First-principles data

Task: estimate the PBEsol result for MoRuAl [I4mm].
Answer: room-temperature resistivity 14.9 μΩ-cm